First-principles data

Crystal & Symmetry & Case & Theory & Remark & Result \\
\hline
substitutional Ge on the Al site at the 180° domain wall lying in the (10$\bar{1}$0) plane of wurtzite AlN & - & inversion domain boundary of zigzag IDB* type, charge state +1, wall area per defect 93 Å² & r2SCAN+rVV10 & - & shortest bond distance around Ge at the energetically preferred domain-wall site 1.87 Å; Ge Bader charge at the energetically favoured wall site 2.08 e; min. Ge bond length (preferred domain) 1.87 Å; AIM charge of Ge (Bader partitioning) in the domain of lowest energy 2.08 e \\
SiO$_2$(101) surface (α-cristobalite) bearing 4.9 OH/nm² as single silanols & - & reaction O-Hf(NEt2)3* → O-Hf(NEt2)(NEtCHMe)* + HNEt2 (hydrogen transfer between ligands; following O-H* + Hf(NEt2)4 → O-Hf(NEt2)3* + HNEt2; the grafted Hf is bonded to one O and one OH of the surface), A = 1.63 nm² per surface cell & ωB97M-V//r2SCAN+rVV10 & not checked against measurements; other bonds change too & E$_{rxn}$ to fully separated products 1.98 eV; ΔE$_{rxn}$ (adsorbed products, before desorption) 0.74 eV; energy of desorption of the gaseous product 1.24 eV \\
cubic Al & Fm$\bar{3}$m & interstitial F atom, lowest-energy site, F coordinated by 4 Al & r²SCAN & rough, from a coarse k-mesh & trace of the relaxation volume tensor 10.9 Å³ \\
the aqueous cleavage of the Si-F bond of Si(OH)3-F by acid hydrolysis with H3O⁺ & - & 3 further explicit waters, etchant at 1 mol/L, associative path & DLPNO-CCSD(T)/CBS//B3LYP-D4 plus ωB97M-V/SMD solvation & this method missed its lab check; probably too high, as the hydronium must stay beside the bond & Δ‡G at 25 °C (greatest increase from the reactants or any preceding local minimum) 109.3 kJ mol⁻¹; log10 of the Eyring rate constant per bond (s⁻¹) at 25 °C and 1 M etchant -6.4 \\
amorphous Al$_2$O$_3$ surface with an OH density of 7.2 nm⁻² & - & reaction O-H* + HfCp2Cl2 → O-Hf(C5H5)Cl2* + CpH (HfCp2Cl2 = dichlorobis(cyclopentadienyl)hafnium), 1.11 nm² surface unit cell, gas-phase pressure of 10 Pa & transition-state theory on r2SCAN+rVV10 & this method missed its lab check on sticking probabilities; one patch of a glass that a learned potential made; the slab has a lower form; with estimated vibrations & log10(net TOF / s⁻¹) at 150 °C, without competing reactions 1.9; log10(net TOF / s⁻¹) at 250 °C, without competing reactions 1.8; log10(net TOF / s⁻¹) at 350 °C, without competing reactions 1.2; log10(net TOF / s⁻¹) at 450 °C, without competing reactions 0.7 \\
OH-terminated amorphous HfO$_2$ (6.7 OH nm⁻²) & - & C atom (bonded to H and 2 N) of intact adsorbed imidazole, 0.84 nm⁻² coverage & r2SCAN ΔSCF on r2SCAN+rVV10 geometries & its lab check passed, but had no case like this; one small patch, and a learned potential made the glass & C 1s BE (vs. E$_{vac}$ of the adsorbate-free surface, one-point calibration to experiment) 291.18 eV \\
reaction CoCp(CO)2* → Co(cyclo[CCHCHCHCH])(CO)2* + H* on Al/Co-terminated CoAl(110) & - & - & rev-vdW-DF2 & this method missed its lab check; it probably has a faster way to split & transition-state energy relative to the gas-phase reactant -2.65 eV \\
gas-phase reaction Al(CH3CH(CH2)CH3)F2 → AlF2 + CH3CH(CH2)CH3 & - & - & a collision-limit estimate on r2SCAN-D4//PBE0-D3(BJ) with Lindemann falloff & not checked against measurements & log10 of the upper limit to the rate constant in s⁻¹ at 300 °C in 100 Pa of N$_2$ -8.7 \\
Si-terminated TaSi$_2$(10$\bar{1}$2) with one Ta atom 0.8 Å below the surface replaced by In & - & In shifts off the site during geometry optimization & rev-vdW-DF2 & - & height h of In above the top atoms of the bare surface 0.79 Å; shift of In from its lattice site 1.58 Å; minimum In–Si interatomic distance 2.79 Å; Bader net atomic charge Q(In) 0.40 e; largest atomic displacement in the host lattice 0.84 Å \\
solid Ga(dmap)2Cl & - & molecular crystal, SG P$\bar{1}$, 2 f.u./primitive cell & r2SCAN-D4//rev-vdW-DF2 & the same calculation in rev-vdW-DF2 missed its lab check on differences between like compounds & static energy of sublimation ΔE$_{sub}$, phonons and molecular vibrations excluded 106.8 kJ mol⁻¹; ΔH$_{subl}$ at T = 298 K 102.3 kJ mol⁻¹; D4 dispersion correction to the static sublimation energy 63.7 kJ mol⁻¹ \\
fluorinated β-phase Ga$_2$O$_3$(010) with 11.6 F per square nanometre & - & reaction Ga* + 3 F* + HI(g) → Ga vacancy + GaF2I(g) + HF(g) at a top Ga atom (originally bonded to 3 F and 2 O), surface area of 1.37 nm² per cell & RPBE//r2SCAN+rVV10 & r2SCAN+rVV10 missed its lab check on which materials etch; the surface is metastable, as it has a lower form & overall reaction energy per removed atom 1.57 eV \\
the aqueous conversion of [Si(C4H5O6)(OH)3] (tetrahedral, singlet, ligand bound by 1 alcohol O, protonated at alcohol O and carboxyl O ×2) to [Si(C4H4O6)(OH)2] (tetrahedral, singlet, ligand bound by 2 alcohol O, protonated at carboxyl O ×2) & - & balanced by liquid water; ligand, in any protonation state: L-tartrate & PBE0-D3(BJ)/SMD//B3LYP-D4 with no outer waters & not checked against measurements & change in standard Gibbs free energy at 25 °C 7.9 kJ mol⁻¹ \\
an isolated pair of neutral Rb and Bi atoms & - & lowest electronic state found, positive if the Bi end is positive & scalar-relativistic r2SCAN & - & net electric dipole at a pair distance of 2.4 Å -6.94 D; net electric dipole at a pair distance of 2.6 Å -7.97 D; net electric dipole at a pair distance of 2.8 Å -8.77 D; net electric dipole at a pair distance of 3 Å -8.10 D \\
SiCl$_2$I$_2$ adsorbed on the TiSi$_2$ (131) facet terminated by silicon and titanium (C54 structure, a axis shortest, c axis longest) & - & - & detailed balance with unit sticking on RPBE//rev-vdW-DF2 & the same calculation in rev-vdW-DF2 missed its lab check on binding energies; an adsorbate has partly split; some starts fell apart, so it may be short-lived & log10 k$_{des}$ (s⁻¹) at 200 °C 6.8; log10 k$_{des}$ (s⁻¹) at 300 °C 8.5; log10 k$_{des}$ (s⁻¹) at 400 °C 9.7 \\
In-Zn-O in the amorphous phase (In:Zn at. ratio 1:1) & - & Zn atom (bonded to 4 O; to 5 O without the defect; 2.03 Å from the defect) at interstitial H (charge -1; as a hydroxyl; nearest metals Zn at 2.0 Å, In at 2.4 Å, In at 2.7 Å, In at 2.7 Å and In at 3.0 Å) & HSE06 on r2SCAN geometries & such values missed their lab check; a learned potential made the glass; metals trap two of the electrons, and in HSE06 such forms are almost never as stable as charge +1 & ⁶⁷Zn quadrupole coupling C_Q (eQV_zz/h) 26.3 MHz \\
bare (0001) β-Si$_3$N$_4$ & - & N atom (bonded to 2 C and Hf, and to Si of the surface; one of 3 alike) of intact adsorbed Hf(NMe2)4, 0.67 nm⁻² coverage & HSE06 ΔSCF on r2SCAN+rVV10 geometries & not checked against measurements; the surface is metastable, as it has a lower form; partly dissociated, with a bond stretched by over 18% & N 1s core-electron binding energy shift (ΔCEBE) relative to N coordinated by 2 C and one Hf in the free TDMAH molecule 1.71 eV \\
gas-phase reaction SiCl(CH3)3 + Si(CH3)(OSiH3)3 → Si(CH3)4 + SiCl(OSiH3)3 & - & second reactant: a molecular model of a methyl; surface modeled: a low-k organosilicate & ωB97M-V//ωB97X-D3(BJ) & not checked against measurements & enthalpy change from reactants to products at 298 K 23.0 kJ mol⁻¹; molar Gibbs energy change on reaction at 100 °C and a pressure of 1 bar 19.4 kJ mol⁻¹; molar Gibbs energy change on reaction at 200 °C and a pressure of 1 bar 19.2 kJ mol⁻¹; molar Gibbs energy change on reaction at 300 °C and a pressure of 1 bar 19.1 kJ mol⁻¹; molar Gibbs energy change on reaction at 400 °C and a pressure of 1 bar 19.2 kJ mol⁻¹ \\
conversion of adsorbed MoF$_5$ and adsorbed zinc into adsorbed MoF$_4$ and adsorbed ZnF on Mo(110) & - & - & optB88-vdW//rev-vdW-DF2 & this method puts whole depositions too far uphill & energy change of the surface reaction, each species adsorbed on its own -0.33 eV \\
Y–Sc co-doped polar o-phase ZrO$_2$ (Pca2_1) with Y on 6.25% and Sc on 6.25% of cation sites, compensated by vacancies on 3.12% of O sites & - & mechanically free, single Zr$_{28}$Y$_2$Sc$_2$O$_{62}$ SQS, monodomain, long axis as 1, polarization as 3, sign of P taken from the fluorite reference & PBEsol & not checked against measurements; a more distorted form of the stress-free polar phase is lower & elastic stiffness constant C$_{11}$ 331 GPa; elastic stiffness constant C$_{22}$ 358 GPa; elastic stiffness constant C$_{33}$ 367 GPa; elastic stiffness constant C$_{23}$ 127 GPa; elastic stiffness constant C$_{13}$ 114 GPa; elastic stiffness constant C$_{12}$ 140 GPa \\
Ti (single atom) / free-standing pristine 1L InSe & - & at the relaxed adatom position & r2SCAN+rVV10 & - & QTAIM charge of Ti 0.92 e; minimum Ti–Se distance 2.68 Å \\
gas-phase reaction HfH4 + H2S → HfH3(SH) + H2 & - & - & transition-state theory on r2SCAN-D4//PBE0-D3(BJ) & not checked against measurements; the reactants first form a complex; the barrier from the reactants' complex may be much higher; at the collision or kT/h limit & decadic logarithm of the rate per molecule (s⁻¹) at T = 200 °C with 100 Pa of the co-reactant 6.9; decadic logarithm of the rate per molecule (s⁻¹) at T = 300 °C with 100 Pa of the co-reactant 6.8; decadic logarithm of the rate per molecule (s⁻¹) at T = 400 °C with 100 Pa of the co-reactant 6.8 \\
pair of neutral Cu and Tc atoms in vacuum & - & lowest-lying state found, measured from the free-atom dissociation limit & scalar-relativistic LDA & not checked against measurements & two-body interaction energy at 1.3 Å separation 26.39 eV; two-body interaction energy at 1.4 Å separation 15.90 eV; two-body interaction energy at 1.5 Å separation 9.139 eV; two-body interaction energy at 1.6 Å separation 4.597 eV; two-body interaction energy at 1.8 Å separation -0.282 eV; two-body interaction energy at 2 Å separation -2.122 eV \\
Si(100)-(2×1):H with H–Si–Si–H dimers & - & C atom (in C3CoNO4; bonded to O and Co; one of 3 alike) of reacted Co(CO)3(NO) (inserted into a surface Si-Si bond), 0.85 nm⁻² coverage & r2SCAN on r2SCAN+rVV10 geometries & other products may be lower & ground-state QTAIM charge of C 0.99 e; highest minus lowest initial-state C 1s core-level shift (CLS) among like atoms 0.19 eV \\
clean Ge(001)-2×1, strained by −1.5% in its plane & - & reaction Ge2H6(g) → GeH3* + GeH3* (dissociative adsorption; the two halves go to facing atoms of two dimer rows) at whichever two nearby dimer atoms give the lowest path (bare Ge and bare Ge), 2.48 nm² cell & HSE06-D3(BJ)//r2SCAN+rVV10 & not checked against measurements & ΔE$_{ads}$ before reaction (negative if bound) -0.74 eV; reaction energy ΔE, separated reactants → product -1.66 eV; reaction energy at the most stable site found, from separated reactants to product -2.15 eV \\
CH$_3$CO(ads) → CH$_3$C(ads) + O(ads) on the Cu(111) surface & - & - & optB88-vdW//rev-vdW-DF2 & not checked against measurements & energy change of the surface reaction, each species adsorbed on its own 0.93 eV \\
surface reaction CH$_2$OH(ad) → CH$_2$(ad) + OH(ad) on Si-terminated MoSi$_2$(10$\bar{1}$1) (hexagonal phase) & - & - & harmonic transition-state theory on r2SCAN+rVV10//rev-vdW-DF2 & the same calculation in rev-vdW-DF2 missed its lab check on barriers; the surface itself rearranges & log10 k$_{fwd}$ (s⁻¹) at 200 °C 5.2; log10 k$_{fwd}$ (s⁻¹) at 300 °C 6.7; log10 k$_{fwd}$ (s⁻¹) at 400 °C 7.7 \\
the reaction SiFI* → SiI* + F* on Si-terminated tetragonal WSi2(112) & - & - & r2SCAN+rVV10//rev-vdW-DF2 & not checked against measurements & energy change of the surface reaction, each species adsorbed on its own -0.35 eV \\
HNMe2 adsorbed on W(110), with half a layer of O in threefold hollows (2×1) & - & molecular adsorption, coverage 0.88 nm⁻² & r2SCAN+rVV10 & - & adsorbate net charge from Bader analysis 0.12 e; work function shift upon adsorption -0.99 eV \\
α-SnO & P4/nmm & interstitial Zn, with the pure elements as reservoirs & r2SCAN+rVV10 with HSE06 band edges & an unsure finite-size correction; a lower state may be missing; not checked against measurements & defect formation energy E^f for a mid-gap Fermi level 2.32 eV; q minimizing the formation energy E$_f$(q) at E$_F$ = E$_g$/2 above the VBM 2 e \\
a 6-atom Sb cluster on monolayer WSe2 & - & lowest form found, unreacted with the surface & HSE06+D3(BJ)//r2SCAN+rVV10 & the same calculation in r2SCAN+rVV10 missed its lab check & average adatom–adatom binding energy per atom of the cluster, isolated-adatom reference (positive = attractive) 2.07 eV; cohesive energy per atom of the adsorbed cluster, including its bonding to the surface, vs. free atoms (positive = bound) 2.56 eV; fragmentation energy into adsorbed clusters of 4 and 2 atoms 1.50 eV \\
cubic TiN & Fm$\bar{3}$m & step B, running along a close-packed row and exposing a triangular microfacet, on the nitrogen-terminated (111) surface, (332) vicinal model, 13.8 Å terrace width, non-reconstructed one-layer step, energetically preferred edge termination in PBEsol halfway between the chemical potential limits, 3-coordinate N as its lowest-coordinated atom, nitrogen deficiency of 0.67 atoms per edge repeat referenced to crystal and terraces & r2SCAN+rVV10 on rescaled PBEsol geometries & this method missed its lab check; a single point with large forces left, so relaxing it would change the energy; the unreconstructed terrace may be unstable against steps & E$_{step}$ per period (μ halfway between the pure-element limits) -318 meV; step formation energy β per unit length (chemical potentials halfway between the elemental limits) -106.2 meV/Å; formation energy per step period at the chemical potential of elemental titanium -1682 meV; formation energy per step period at the chemical potential of elemental nitrogen 1046 meV \\
the aqueous cleavage of the Sn-O bond of Sn(OH)3-OSn(OH)3 (a cluster model of SnO2) by NH2OH (by its O) & - & 3 further explicit waters, etchant at 1 mol/L, a path on which the metal first binds the new group & r2SCAN-D4/SMD//B3LYP-D4 & this method missed its lab check; includes the metal's uptake of water; the metal may hold too few waters; forms with a further bridge, which can be much lower, were left out & Gibbs energy ΔG at 25 °C of the third intermediate referenced to the separated reactants (uncleaved bond, new ligand other than water at the metal centre) -65.0 kJ mol⁻¹; G$_{rel}$ of the product complex (25 °C, reference: infinitely separated reactants) -65.1 kJ mol⁻¹ \\